bare W(110), (cyclopentadienyl)tris(dimethylamido)hafnium adsorbed on a full inhibitor layer of CF3COOH (bound by CF3COOH → C2OF3* + O* + ½ H2; 3.4 per nm²), less one molecule per cell,, 1.48 nm² cell by r2SCAN+rVV10 → closest approach of the molecule's C to any surface W atom 2.66 angstrom, height of the precursor's Hf relative to the undisturbed layer's topmost non-H atom 1.3 angstrom, net Bader charge of the adsorbed molecule 0.29 e